{"compound": "defect chalcopyrite cadmium gallium selenide", "method": "r2SCAN+rVV10 and r2SCAN", "Frohlich constant for electrons": 0.465, "binding energy of the electron polaron [meV]": 12, "electron polaron mass [m_e]": 0.18, "Fröhlich coupling constant α for holes": 0.916, "binding energy of the hole polaron [meV]": 24, "m* (hole polaron) [m_e]": 0.84}
{"compound": "In2 S2 Se2 Zn1", "space_group": "C2", "method": "r2SCAN+rVV10", "highest phonon frequency ω_max [cm⁻¹]": 333, "highest longitudinal-optic mode frequency at the Brillouin zone centre [cm⁻¹]": 333, "first moment of the normalized phonon density of states [cm⁻¹]": 171, "θD (from mean phonon frequency) [K]": 328, "maximum phonon gap width Δω_max [cm⁻¹]": 34, "phonon zero-point energy EZP [meV atom⁻¹]": 31.8}
{"compound": "CaTiS₃ (calcium titanium sulfide)", "space_group": "Pnma", "method": "r2SCAN + spin-orbit coupling", "remark": "The undoped crystal's own electrons and holes change the coefficient by 10 μV/K or more up to 10¹⁸ per cm³ at 600 K and up to 10¹⁹ at 900 K, and the second set's often at heavier doping and lower temperature too. Those values, of which some even have their sign reversed, hang on the gap, and on giving electrons and holes the same relaxation time. r2SCAN usually makes a gap too narrow. HSE06 gives these bands a gap of 1.00 eV", "intrinsic a-axis thermopower at 300 K [μV K⁻¹]": -127, "intrinsic a-axis thermopower at 600 K [μV K⁻¹]": -142, "intrinsic a-axis thermopower at 900 K [μV K⁻¹]": -136, "thermopower S (undoped, b direction, 300 K) [μV K⁻¹]": 45, "thermopower S (undoped, b direction, 600 K) [μV K⁻¹]": -36, "thermopower S (undoped, b direction, 900 K) [μV K⁻¹]": -71}
{"compound": "Cu3 Sb4 Y3", "space_group": "I-43d", "method": "r²SCAN", "remark": "without LO-TO splitting", "highest-frequency Γ mode without LO–TO splitting [cm⁻¹]": 204}
{"compound": "Al2 Bi1 S4", "space_group": "P4/nnc", "method": "r²SCAN", "square root of the c-axis mean-square displacement (MSD) of Bi at 298 K [angstrom]": 0.103, "rms displacement of Bi perpendicular to c at 298 K [angstrom]": 0.114, "square root of the c-axis mean-square displacement (MSD) of Al at 298 K [angstrom]": 0.084, "rms displacement of Al perpendicular to c at 298 K [angstrom]": 0.116, "square root of the c-axis mean-square displacement (MSD) of S at 298 K [angstrom]": 0.099, "rms displacement of S perpendicular to c at 298 K [angstrom]": 0.113}
{"compound": "Ga2Te3", "space_group": "Imm2", "system": "at 600 K", "method": "r2SCAN+rVV10", "frequency at 50% cumulative lattice thermal conductivity for 100 nm grains [cm⁻¹]": 42, "frequency at 90% cumulative lattice thermal conductivity for 100 nm grains [cm⁻¹]": 77}
{"compound": "Dion–Jacobson layered perovskite CsLaNb₂O₇", "system": "hole carriers", "method": "HSE06 + spin-orbit coupling", "Seebeck coefficient at 600 K and a carrier concentration of 1e+18 cm⁻³ [μV K⁻¹]": 764, "Seebeck coefficient at 600 K and a carrier concentration of 1e+19 cm⁻³ [μV K⁻¹]": 566, "Seebeck coefficient at 600 K and a carrier concentration of 1e+20 cm⁻³ [μV K⁻¹]": 368, "Seebeck coefficient at 600 K and a carrier concentration of 1e+21 cm⁻³ [μV K⁻¹]": 179}
{"compound": "Au1 Ga1 Se2", "space_group": "Cc", "method": "r2SCAN+rVV10", "specific heat capacity at constant volume cV (T = 298 K) [J/g·K]": 0.223}
{"compound": "rock-salt silver chloride", "experimental value": "zone-centre LO phonon 196 cm⁻¹ (NaCl type), Debye temperature 183 K (298 K, calorimetric, room temperature fit)", "method": "r²SCAN", "highest phonon frequency ω_max [cm⁻¹]": 196, "highest longitudinal-optic mode frequency at the Brillouin zone centre [cm⁻¹]": 179, "first moment of the normalized phonon density of states [cm⁻¹]": 99, "θD (from mean phonon frequency) [K]": 189, "maximum phonon gap width Δω_max [cm⁻¹]": 0, "phonon zero-point energy EZP [meV atom⁻¹]": 18.3}
{"compound": "Mn3 O7 Zn1", "space_group": "R-3", "system": "for T = 300 K", "method": "r2SCAN+U", "cubic force at classical thermal amplitudes (% of harmonic)": 13, "percentage share of four-phonon interactions in the scattering of heat-conducting phonons": 4, "tunnelling contribution as a percentage of thermal conductivity": 2}
{"compound": "Cs1 Nb2 Nd1 O7", "space_group": "Pmc2₁", "method": "r²SCAN", "remark": "signs depend on the cell's orientation", "piezoelectric stress coefficient e15 [C/m²]": 0.02, "piezoelectric stress coefficient e24 [C/m²]": 1.77, "piezoelectric stress coefficient e31 [C/m²]": 0.05, "piezoelectric stress coefficient e32 [C/m²]": 0.00, "piezoelectric stress coefficient e33 [C/m²]": 1.16}
{"compound": "A15 Mo3Si", "space_group": "Pm-3n", "method": "r²SCAN", "intraband plasma frequency Ωp [eV]": 5.8, "Fermi-surface rms of the electron group velocity [×10⁶ m/s]": 0.66, "N_↑(EF) + N_↓(EF) [per eV per atom]": 0.44, "electron-phonon coupling parameter λep": 0.43, "transport EPC parameter": 0.41, "λtr-weighted median phonon energy [meV]": 25}
{"compound": "kesterite Cu₂BeSnSe₄", "method": "r²SCAN", "specific heat capacity at constant volume cV (T = 298 K) [J/g·K]": 0.322}
{"compound": "AgAl3As2Se2", "space_group": "P-4m2", "system": "holes", "method": "HSE06 + spin-orbit coupling", "Seebeck coefficient at 900 K and a carrier concentration of 1e+18 cm⁻³ [μV K⁻¹]": 734, "Seebeck coefficient at 900 K and a carrier concentration of 1e+19 cm⁻³ [μV K⁻¹]": 536, "Seebeck coefficient at 900 K and a carrier concentration of 1e+20 cm⁻³ [μV K⁻¹]": 340, "Seebeck coefficient at 900 K and a carrier concentration of 1e+21 cm⁻³ [μV K⁻¹]": 155}
{"compound": "Ba2 Fe1 O6 Y1", "space_group": "Fm-3m", "system": "for T = 300 K", "method": "r2SCAN+U", "phonon frequency below which 50% of the heat is carried [cm⁻¹]": 75, "phonon frequency below which 90% of the heat is carried [cm⁻¹]": 213}
{"compound": "LiBC₂O₄F₂·2H₂O", "space_group": "P2₁/c", "method": "r2SCAN+rVV10", "remark": "without LO-TO splitting", "highest-frequency Γ mode without LO–TO splitting [cm⁻¹]": 3779}